{"formula": "C6 Sn1 Ti5", "sg": "C2/m, no. 12", "xc": "SevenNet-0 (machine-learned potential)", "formation energy [eV/atom]": -0.53}
{"formula": "PtIr2NiSi4", "sg": "Pm", "xc": "MACE-MPA-0 (machine-learned potential)", "formation energy [eV/atom]": -0.65}
{"formula": "Mg1 P2 Si1", "sg": "P3m1, no. 156", "xc": "DFT (PBE)", "formation energy [eV/atom]": -0.23}
{"formula": "S4 Sn1 W1", "sg": "P2/m, no. 10", "xc": "DFT (PBE)", "remark": "doubtful: it includes the strain energy of another functional's geometry", "formation energy [eV/atom]": -0.41}
{"formula": "Hf1 Pt1 Si4", "sg": "Amm2, no. 38", "xc": "r2SCAN meta-GGA", "remark": "doubtful: it includes the strain energy of another functional's geometry", "formation energy [eV/atom]": -0.14}
{"formula": "Mg1 Pb1 S1 Se1", "sg": "Pmm2, no. 25", "xc": "DFT (PBE)", "formation energy [eV/atom]": -0.81}
{"formula": "C3 Ge1 Sn4", "sg": "P3m1, no. 156", "xc": "rev-vdW-DF2", "formation energy [eV/atom]": 0.75}
{"formula": "O7 Sb2 Sn2", "sg": "Fd-3m, no. 227", "xc": "SevenNet-0 (machine-learned potential)", "formation energy [eV/atom]": -1.40}
{"formula": "SrAl2ZrO6", "sg": "I-42m", "xc": "AM05", "remark": "doubtful: it includes the strain energy of another functional's geometry", "formation energy [eV/atom]": -3.06}
{"formula": "F8 Hg2 K1 Sc1", "sg": "Cm, no. 8", "xc": "PET-MAD-S 1.6 (machine-learned potential)", "formation energy [eV/atom]": -2.64}
{"formula": "HfTaC2", "sg": "P2/m", "case": "P2/m order", "xc": "PET-MAD-S 1.6 (machine-learned potential)", "formation energy [eV/atom]": -0.95}
{"formula": "ZrNbSe2Te2", "case": "sheet", "xc": "DFT (PBEsol)", "formation energy [eV/atom]": -0.82}
{"formula": "Co1 Mo1 Ni2", "sg": "Pmmm, no. 47", "xc": "SevenNet-0 (machine-learned potential)", "remark": "not the ground state", "formation energy [eV/atom]": -0.05}
{"formula": "Mo1 N2 Nb1", "sg": "I41/amd, no. 141", "xc": "MACE-MPA-0 (machine-learned potential)", "formation energy [eV/atom]": -0.47}
{"formula": "Ag1 Cu2 Pt1", "sg": "P2/m, no. 10", "xc": "DFT (PBEsol)", "formation energy [eV/atom]": 0.00}
{"formula": "ordered Sn0.5Ge0.5O", "sg": "Cmc21, no. 36", "xc": "vdW-DF-cx", "formation energy [eV/atom]": -1.29}